We ran r2SCAN ΔSCF on r2SCAN+rVV10 geometries on an N atom (bonded to 2 C and Hf, and to Ru of the surface; one of 2 alike) of intact adsorbed HfCp(NMe2)3 on bare RuAl(110) (coverage 1.00 per nm²) (remark: not checked against measurements; partly dissociated, with a bond stretched by over 18%; at best metastable, as a reacted form is lower) and found that its core-level N 1s binding-energy shift (relative to N bonded to 2 C and Hf in gaseous HfCp(NMe2)3, a mean over 3 such atoms, after adding the adsorbate-free surface's work function) is 0.39 eV, its initial-state part of the N 1s shift (relative to N bonded to 2 C and Hf in gaseous HfCp(NMe2)3, a mean over 3 such atoms, after adding the adsorbate-free surface's work function) is 2.48 eV and its final-state (screening) part of the N 1s shift (relative to N bonded to 2 C and Hf in gaseous HfCp(NMe2)3, a mean over 3 such atoms, after adding the adsorbate-free surface's work function) is -2.09 eV.
We ran RPBE//r2SCAN+rVV10 on the removal of one surface atom as SiF(g) on 4H-SiC(11-20) dosed from the pristine state to 3.7 adsorbed HF per nm² (A = 1.07 nm² per surface cell) (remark: not checked against measurements; an upper bound) and found that its energy of removal at the most favourable site found, using surface ligands where any are needed is 8.13 eV.
We ran RPBE//rev-vdW-DF2 on the elementary step CH₃N(C)CH₂CHCH₂* + * → CH₃N(C)CH₂CCH₂* + H* on Ni(111) (remark: not checked against measurements) and found that its reaction energy relative to isolated adsorbed species, without coadsorbate interactions is 0.24 eV.
We ran PBEsol on anatase TiO₂:Nd,F (1 Nd replacing Ti, 1 F replacing O, 16-formula-unit cell) (most favorable arrangement found, P1 symmetry, no external stress, a ≤ b in the ideal anatase frame) (remark: not checked against measurements) and found that its lattice parameter a is 3.774 Å, its b lattice parameter is 3.796 Å, its c is 9.891 Å, its cell volume per formula unit is 35.43 Å3 and its maximum lattice angle deviation from 90° is 0.3 degrees.
When an O atom (bonded to 1 In and 2 Ga; 3.37 Å from the defect) at an O vacancy holding one H (charge +1; as H on metal; the missing O was bonded to 1 In and 2 Ga; nearest metals Ga at 1.9 Å, In at 2.2 Å, Ga at 2.3 Å, Ga at 3.1 Å and Ga at 3.7 Å) in amorphous indium gallium oxide with an atomic In:Ga ratio of 1:2 is calculated with r²SCAN (remark: such values missed their lab check; a learned potential made the glass), the electric quadrupole coupling constant C_Q of the O-17 nucleus is 5.49 MHz and the η_Q is 0.10.
When SiGe (F-43m) with O on 1.56% of the Ge sites (3.7×10²⁰ cm⁻³) (ordered alloy, periodic array of neutral dopants, at the undoped r2SCAN lattice, site symmetry mm2, no spin-orbit coupling) is calculated with TASK on r2SCAN geometries (remark: not checked against measurements), the conduction electron group velocity as a fraction of the undoped band's at the filling level for one electron per dopant atom, corrected for folding by the dopant superlattice is 0.98, the fraction of spectral weight remaining in the unfolded conduction band at the one-electron-per-dopant filling level is 86 %, the O character of the conduction band at the Fermi level corresponding to one electron per dopant is 1.1 % and the contribution of the replaced host atom to the conduction band before doping, at the Fermi level for one electron per dopant is 0.8 %.
We ran r2SCAN with HSE06 band edges on Pt on Ge's site in alpha-quartz GeO2 (P3121) (remark: such peaks were too low in GaN) and found that its peak emission energy E_em for electron capture at charge +1 (if radiative) is 2.35 eV.
We ran transition-state theory on r2SCAN+rVV10 on the reaction Si-O + NH3 → Si-NH2 + H-O of one molecule with one Si-O bond in glassy Y₂Si₂O₇ (scission of one typical 1.64 Å bond, first shell of attacked Si: 4 O, of departing O: 1 Si + 2 Y, O-centered angles involving this bond 121° and 128°) (remark: not checked against measurements; a learned potential made the glass; other bonds change too; may be several orders of magnitude too high; the search is unsure in glasses with a metal; the highest of 4 saddles; the H passes by way of another atom; rough, as the saddle's unstable mode wasn't resolved; a higher saddle may lie on the way; no tunnelling or back reaction) and found that its log₁₀ k_eff (effective rate per bond in s⁻¹, equilibrium with 1 bar gas, 25 °C) is -37.9.
We ran r2SCAN-D4//ωB97X-D3(BJ) on the gas-phase dissociative ionization e⁻ + YEt2(OH) → YEt(OH) + C2H5⁺ + 2 e⁻ (remark: not checked against measurements) and found that its thermochemical onset at 0 K is 10.78 eV.
When interstitial Ni in diamond-cubic Ge (Fd-3m) (neutral) is calculated with PBEsol (partly with r2SCAN force constants) + T-matrix (remark: not checked against measurements; the host's gap nearly or wholly closes in this functional; rough, as an atom is too loosely held to be harmonic; sensitive to a small gap between the defect's levels), the lowest resonant phonon-scattering frequency, sharp or broad, from the scattering phase shifts is 1.1 THz.
When ordered Sn-for-In substitution (1 per 8 In sites) in InP (No. 216) (neutral In₇SnP₈ supercell, space group F-43m, uniaxial tension along [111], all other stress components relaxed) is calculated with RPBE, the true stress at 1% elongation is 0.64 GPa, the true stress at 2.5% elongation is 1.68 GPa, the true stress at 5% elongation is 3.52 GPa, the true stress at 7.5% elongation is 5.23 GPa, the true stress at 10% elongation is 6.70 GPa and the true stress at 12.5% elongation is 7.81 GPa.
When [Hf(C₂O₄)₂(OH)₂(H₂O)]²⁻ in aqueous solution (pentagonal bipyramidal, singlet, ligand bound by 4 carboxyl O; ligand, in any protonation state: oxalate) is calculated with B3LYP-D4/C-PCM with no outer waters, the max. harmonic vib. freq. is 3865 cm^-1.
When a regular Ga-O bond near the interface of Al₂SiO₅-covered GaN(0001) (0.1 Å into the amorphous Al2SiO5 from interface 1, the Ga face, (0001), of GaN against Al2SiO5, total charge 0, reaction: Ga-O + H2 → Ga-H + H-O) is calculated with HSE06 + transition-state theory with a kT/h prefactor (remark: one path at one site in one model; not checked against measurements), the log10 of the ZPE-corrected forward rate constant in s⁻¹ at 125 °C is -2.3 and the log10 of the ZPE-corrected forward rate constant in s⁻¹ at 400 °C is 4.2.
When interstitial Ni in monoclinic HfO₂ (No. 14) (charge-state-specific ground-state geometry) is calculated with DD-r2SCAN (remark: not checked against measurements), the minimum principal component of the elastic dipole tensor, charge state +2, Fermi level at the valence band maximum (positive for expansion) is 1.4 eV, the second-largest principal value of the elastic dipole tensor P_ij at q = +2 with the Fermi level at the valence band edge (positive sign for expansion) is 8.7 eV and the highest elastic dipole principal value for the defect with charge +2, Fermi level at the top of the valence band (expansion positive) is 11.7 eV.
We ran LAK on r2SCAN geometries on a Ga atom (bonded to 4 O; 3.38 Å from the defect) at an O vacancy holding two H (charge +2; as one H on metal and a hydroxyl; the missing O was bonded to 2 Ga and 1 Zn; nearest metals Ga at 1.8 Å, Ga at 2.1 Å, Zn at 2.5 Å, Ga at 2.9 Å and Ga at 3.1 Å) in amorphous Ga-Zn oxide (Ga:Zn = 5:1) (remark: such values missed their lab check; a learned potential made the glass; the sign means little, as η is near 1) and found that its ⁷¹Ga quadrupole coupling C_Q (eQV_zz/h) is -29.9 MHz.
We ran HISS on the Zr-Li pair (Zr_Si–Liᵢ) in α-quartz SiO₂ (net spin moment: 1 μB for charge 0, 0 μB for charge -1) (remark: a lower electronic state was found; such values missed their lab check) and found that its vertical excitation energy from the defect level to the CBM, initial charge state -1 is 5.63 eV and its vertical PL energy, valence band hole captured by the defect at q = -1 is 3.34 eV.
When gas-phase dissociative attachment (e + MoO₂Cl₂(OH₂) → Cl + MoO₂Cl(OH₂)⁻, anion made up of weakly associated fragments) is calculated with CCSD(T)//ωB97X-D3(BJ) (remark: not checked against measurements; some of this molecule's thresholds have a large triples correction; a ground state's spin is unsure), the thermochemical onset at 0 K is 1.70 eV.
When an O vacancy near the interface of amorphous Hf0.5Zr0.5O2 on amorphous SiO2 (0.3 Å into the amorphous Hf0.5Zr0.5O2 from interface 1) is calculated with HSE06 (remark: one site in one model; shallow levels aren't counted; a lower structure may be missing), the most stable defect charge state with the Fermi energy at the amorphous Hf₀.₅Zr₀.₅O₂ valence-band edge is 2 e and the stable charge q with the Fermi energy at the amorphous Hf₀.₅Zr₀.₅O₂ conduction-band edge is 0.00 e.
When the recoil ejection of O from the surface of bare rutile TiO2(110) (kick along the outward normal to the O atom, which has 2 O-Ti bonds to the surface and is outermost, 1.15 nm² cell at 0 K, one trajectory after a recoil of 8.89 eV) is calculated with r2SCAN molecular dynamics, the potential energy change at 5.4 fs is 1.98 eV, the potential energy change at 12.06 fs is 5.00 eV, the potential energy change at 21.29 fs is 6.66 eV, the potential energy change at 31.62 fs is 7.45 eV and the potential energy change at 48.28 fs is 7.64 eV.
We ran ωB97M-V/C-PCM//B3LYP-D4 on the aqueous reaction HF + H16GeOSi9 (SMILES [OH][Ge]12[SiH2][SiH]3[SiH2][SiH]([SiH2][SiH]([SiH2]3)[SiH2]1)[SiH2]2) → H17FGeOSi9 (SMILES [OH][Ge]1([F])[SiH2][SiH]2[SiH2][SiH]([SiH3])[SiH2][SiH]([SiH2]2)[SiH2]1) (1 M undissociated species in pure water, implicit solvent only) (remark: checked against only a few measurements) and found that its Gibbs free energy of reaction at 25 °C is -14.8 kJ/mol.
We ran optB88-vdW//rev-vdW-DF2 on the reaction Ru(hfac)2(CO)2* → Ru(hfac)(CO)2* + hfac* on Ru(0001) precovered with 5.0 H per nm² (1.59 nm² cell, hfac: hexafluoroacetylacetonate) (remark: the same calculation in rev-vdW-DF2 missed its lab check on clean surfaces' barriers; the search may have missed a lower arrangement of the layer; any barrier to entering the layer is left out; DFT didn't follow the whole path) and found that its TS energy vs. gas-phase reactant is -2.51 eV.
We ran r²SCAN on Se on Ta's site at the top of the slip by 1/2[1-11] on (110) in Ta (Im-3m) (remark: not checked against measurements) and found that its segregation energy at the site closest to the fault plane (negative = bound) is -0.613 eV and its change in fault energy per 1% of sites, estimated for a dilute random solid solution is -16.0 mJ/m².
When N_O-H complex near the a-Al₂O₃/a-InGaZn₄O₇ interface (2.2 Å from interface 1 on the amorphous InGaZn₄O₇ side) is calculated with HISS (remark: one site in one model; a metastable level in HSE06; the passivant doesn't stay bonded at the defect; includes a wider rearrangement of the stack; an unsure charge correction; the same calculation in HSE06 missed its lab check), the ε(+4/+3) − E_VBM, a-InGaZn₄O₇ is 1.84 eV.
When interstitial N near the interface of SiO2 on Si3N4 (1.2 Å into the amorphous SiO2 from interface 1, bonded to 1 N at charge +3, bonded to 3 Si at charge -3) is calculated with HSE06 (remark: one site in one model; its rebonding leaves an atom further out short of a bond; the defect moves or rebonds away from this site; not converged with the cell's size; its depth differs with its charge; this method missed its lab check), the disproportionation energy U_eff for 2 D^q → D^(q+1) + D^(q−1), q = +2 is 1.24 eV and the disproportionation energy U_eff for 2 D^q → D^(q+1) + D^(q−1), q = +1 is 0.36 eV.